When Lu$_6$AsS$_4$ (Cmcm, no. 63) is calculated with HSE06, the average DOS within approximately ±0.4 eV of the Fermi level is 0.406 states/eV per atom.
We ran r²SCAN+D3(BJ)-ATM on Sr2RuRhGe2 (P-4m2) and found that its average DOS within approximately ±0.4 eV of the Fermi level is 0.495 states/eV per atom.
We ran WC on the neutral $\mathrm{V_{Al}}$ defect (site 2 of 3) in Al$_4$InZn$_3$Sr$_2$ (P$\bar{4}$m2, no. 115) (30-atom cell) and found that its average DOS within approximately ±0.4 eV of the Fermi level is 0.376 states/eV per atom.
We ran TASK on the $\mathrm{Sb_{Au}}$ defect in AuPd$_2$Se$_3$ (P$\bar{3}$m1, no. 164) (1 in 6) and found that its average DOS within approximately ±0.4 eV of the Fermi level is 0.225 states/eV per atom.
We ran PBEsol on the $\mathrm{Te_{Se}}$ defect in CoHf$_6$Se$_2$ (P31m, no. 157) (1 in 6) and found that its average DOS within approximately ±0.4 eV of the Fermi level is 0.606 states/eV per atom.
When the neutral $\mathrm{V_{Zn}}$ defect in Zn$_6$HfSc$_2$ (P6/mmm, no. 191) (27-atom cell) is calculated with HISS, the average DOS within approximately ±0.4 eV of the Fermi level is 0.490 states/eV per atom.
We ran PBEsol on Ga$_6$N$_3$P$_2$As (Pm, no. 6) and found that its average DOS within approximately ±0.4 eV of the Fermi level is 0.042 states/eV per atom.
When the $\mathrm{Pb_{Cr}}$ defect in C15 Cr$_2$Nb (1 in 16) is calculated with PBEsol, the average DOS within approximately ±0.4 eV of the Fermi level is 1.004 states/eV per atom.
When the $\mathrm{Re_{W}}$ defect (next to 1 S and 5 Se) in W$_3$TaS$_3$Se$_5$ (P1, no. 1) (1 in 6) is calculated with r²SCAN+D3(BJ), the average DOS within approximately ±0.4 eV of the Fermi level is 0.276 states/eV per atom.
When ZrY$_4$Si$_3$ (P$\bar{3}$1m, no. 162) is calculated with LDA, the average DOS within approximately ±0.4 eV of the Fermi level is 0.804 states/eV per atom.
We ran BEEF-vdW on Ga$_2$Ti$_3$HfSi$_4$ (Cm, no. 8) and found that its average DOS within approximately ±0.4 eV of the Fermi level is 0.532 states/eV per atom and its E$_{mix}$ (ref. Hf$_2$GaSi$_2$ and Ti$_2$GaSi$_2$, both Immm) is 10.82 meV atom⁻¹.
When the neutral $\mathrm{V_{N}}$ defect (next to 4 Hf and 2 Nb) in Nb$_2$Hf$_2$CN$_3$ (P4/mmm, no. 123) (32-atom cell) is calculated with PBEsol, the average DOS within approximately ±0.4 eV of the Fermi level is 0.384 states/eV per atom.